Computed values

Within DFT-PBEsol, Fe₆AlGa (P4/mmm, no. 123) (superlattice period 1 + 1) is found to have a net moment of 1.46 μB/atom.
MoBO₄ (I4̄, no. 82) was studied in DFT (r2SCAN), where its net moment equals 0.17 μB/atom.
Within PBEsol+SOC, MnFeIr₄Co₂ (Pmmm, no. 47) (superlattice period 1 + 1) is found to have a net moment of 0.59 μB/atom.
TiMoCN (P3̄m1, no. 164) was studied in r²SCAN-L, where its net moment equals 0.23 μB/atom.
Within DFT (LDA), CoCuF₄ (Cmmm, no. 65) (superlattice period 1 + 1) (remark: doubtful: the run may have ended in a false, metastable or unconverged electronic or spin state) is found to have a net moment of 0.54 μB/atom.
MnCu₄ZnInGa (P4mm, no. 99) (superlattice period 2 + 2) was studied in DFT (r2SCAN), where its net moment equals 0.48 μB/atom.
Within DFT (LDA), CoNi (P4/nmm, no. 129) (superlattice period 2 + 2) is found to have a net moment of 1.06 μB/atom. As measured, CoNi (Fm-3m) has a saturation moment per atom of 1.2 μB (extrapolated to 0 K and infinite field, magnetic induction).
Within DFT (r2SCAN), Cr2TiTe2Se2 (Cm) (1 + 1 superlattice) is found to have a net moment of 1.14 μB/atom.